Simulation summary

We ran DFT (r2SCAN) on orthorhombic CsLi$_5$S$_3$ in Cmcm, no. 63 and found that its volume is 18 Å³/atom.